Simulation summary

gas-phase dissociation WO2Me2⁻ → W(O)Me2⁻ + O | ωB97M-V//ωB97X-D3(BJ) (remark: not checked against measurements) | dissociation energy (T = 0 K) 7.75 eV
the gas-phase dissociation TiCpCl3⁻ → TiCpCl2⁻ + Cl | ωB97M-V//ωB97X-D3(BJ) (remark: not checked against measurements) | dissociation energy (T = 0 K) 4.25 eV
the gas-phase dissociation TeO2(OH)2⁺ → TeO2(OH)⁺ (rearranged) + OH | ωB97M-V//ωB97X-D3(BJ) (remark: not checked against measurements) | dissociation energy (T = 0 K) 1.00 eV
gas-phase dissociation AlMe2(iBu)⁻ → AlMe2⁻ + iBu | ωB97M-V//ωB97X-D3(BJ) (remark: not checked against measurements; the ion is at best metastable) | dissociation energy (T = 0 K) 2.40 eV
gas-phase dissociation W(CO)4(CNMe)⁻ → W(CO)4⁻ + CNMe, CNMe: methyl isocyanide | ωB97M-V//ωB97X-D3(BJ) (remark: not checked against measurements) | dissociation energy (T = 0 K) 1.79 eV
gas-phase dissociation InEt(hmds)⁺ → In(hmds)⁺ + C2H5, hmds: bis(trimethylsilyl)amido | ωB97M-V//ωB97X-D3(BJ) (remark: not checked against measurements) | dissociation energy (T = 0 K) 2.58 eV
gas-phase fragmentation of WSCl₃⁺ to Cl⁺ and neutral WSCl₂ | ωB97M-V//ωB97X-D3(BJ) (remark: not checked against measurements; a ground state's spin is unsure) | dissociation energy (T = 0 K) 8.94 eV
gas-phase dissociation MoCp(OMe)2⁻ → MoCp(OMe) + OCH3⁻ | ωB97M-V//ωB97X-D3(BJ) (remark: not checked against measurements) | dissociation energy (T = 0 K) 2.54 eV
gas-phase dissociation Htfac⁺ (rearranged) → CF3C(OH)CHC(O)CH2 + H⁺, parent molecule: trifluoroacetylacetone (enol) | ωB97M-V//ωB97X-D3(BJ) (remark: not checked against measurements) | dissociation energy (T = 0 K) 8.21 eV
the gas-phase dissociation GeBrI3⁻ → GeBrI2 + I⁻ | ωB97M-V//ωB97X-D3(BJ) (remark: not checked against measurements) | dissociation energy (T = 0 K) 1.90 eV
the gas-phase dissociation Sn(O)H⁺ (rearranged) → SnO⁺ + H | ωB97M-V//ωB97X-D3(BJ) (remark: not checked against measurements) | dissociation energy (T = 0 K) 5.62 eV
gas-phase elimination of an atomic oxygen anion from Ru(O)H₂⁻ to leave RuH₂ | ωB97M-V//ωB97X-D3(BJ) (remark: not checked against measurements; unsure, as CCSD(T) disagrees) | dissociation energy (T = 0 K) 5.12 eV
gas-phase elimination of an atomic bromine anion from SO₂Br⁻ to leave SO₂ | ωB97M-V//ωB97X-D3(BJ) (remark: not checked against measurements) | dissociation energy (T = 0 K) 0.85 eV
the gas-phase dissociation SiMe3(acac)⁻ → SiMe2(acac)⁻ (rearranged) + CH3, acac: acetylacetonato | ωB97M-V//ωB97X-D3(BJ) (remark: not checked against measurements) | dissociation energy (T = 0 K) 2.12 eV
gas-phase dissociation GeCl2(NHMe2)⁻ (in loosely held pieces) → GeCl(NHMe2) + Cl⁻ | ωB97M-V//ωB97X-D3(BJ) (remark: not checked against measurements) | dissociation energy (T = 0 K) 1.28 eV
the gas-phase dissociation MoHF⁺ → MoH⁺ + F | ωB97M-V//ωB97X-D3(BJ) (remark: not checked against measurements) | dissociation energy (T = 0 K) 4.13 eV
the gas-phase dissociation YCl3(NHMe2)⁺ (in loosely held pieces) → YCl3 + HNMe2⁺ | ωB97M-V//ωB97X-D3(BJ) (remark: not checked against measurements) | dissociation energy (T = 0 K) 0.57 eV
the gas-phase dissociation CN⁺ → N + C⁺, parent molecule: cyano radical | ωB97M-V//ωB97X-D3(BJ) (remark: not checked against measurements) | dissociation energy (T = 0 K) 4.93 eV
the gas-phase dissociation Si(SiH3)⁺ → Si + SiH3⁺ | ωB97M-V//ωB97X-D3(BJ) (remark: not checked against measurements) | dissociation energy (T = 0 K) 3.02 eV
gas-phase dissociation SiEt(OMe)3⁺ → Si(OMe)3⁺ + C2H5 | ωB97M-V//ωB97X-D3(BJ) (remark: not checked against measurements) | dissociation energy (T = 0 K) 1.04 eV
gas-phase dissociation ZnEt(OSiMe3)⁻ → Zn(OSiMe3) + C2H5⁻ | ωB97M-V//ωB97X-D3(BJ) (remark: not checked against measurements; the ion is at best metastable) | dissociation energy (T = 0 K) 3.24 eV
the gas-phase dissociation Se(OMe)⁺ → Se⁺ + OCH3 | ωB97M-V//ωB97X-D3(BJ) (remark: not checked against measurements) | dissociation energy (T = 0 K) 3.31 eV
gas-phase elimination of an atomic oxygen anion from OCH₃⁻ to leave CH₃, parent molecule: methoxy radical | ωB97M-V//ωB97X-D3(BJ) (remark: not checked against measurements) | dissociation energy (T = 0 K) 3.93 eV
gas-phase elimination of an atomic chlorine anion from SnH₂Cl₂⁻ to leave SnH₂Cl | ωB97M-V//ωB97X-D3(BJ) (remark: not checked against measurements) | dissociation energy (T = 0 K) 1.70 eV
formation of the YCl₃⁻ product ion from gas-phase YCl₃(NH₃)⁻ by NH₃ loss | ωB97M-V//ωB97X-D3(BJ) (remark: not checked against measurements) | dissociation energy (T = 0 K) 0.52 eV
the gas-phase dissociation GeMeI3⁻ → GeMeI2 + I⁻ | ωB97M-V//ωB97X-D3(BJ) (remark: not checked against measurements) | dissociation energy (T = 0 K) 1.59 eV
gas-phase dissociation GeCl3(SMe)⁻ → GeCl3 + SMe⁻ | ωB97M-V//ωB97X-D3(BJ) (remark: not checked against measurements) | dissociation energy (T = 0 K) 2.84 eV
gas-phase dissociation Mo(vinyl)F5⁻ → MoF5⁻ + C2H3 | ωB97M-V//ωB97X-D3(BJ) (remark: not checked against measurements) | dissociation energy (T = 0 K) 1.75 eV
reaction HfBr₂⁺(g) → HfBr⁺(g) + Br(g) | ωB97M-V//ωB97X-D3(BJ) (remark: not checked against measurements; spin-contaminated) | dissociation energy (T = 0 K) 3.88 eV
the gas-phase dissociation SeI2⁻ → SeI + I⁻ | ωB97M-V//ωB97X-D3(BJ) (remark: not checked against measurements) | dissociation energy (T = 0 K) 0.91 eV
gas-phase dissociation GaH3(PMe3)⁻ (in loosely held pieces) → GaH3⁻ + PMe3 | ωB97M-V//ωB97X-D3(BJ) (remark: not checked against measurements; the ion is at best metastable; a dipole-bound anion wouldn't show in this basis) | dissociation energy (T = 0 K) 0.28 eV
PH₃⁺ formation by elimination of neutral Co(CO)(NO) from gas-phase Co(CO)(NO)(PH₃)⁺ | ωB97M-V//ωB97X-D3(BJ) (remark: not checked against measurements; spin-contaminated) | dissociation energy (T = 0 K) 4.21 eV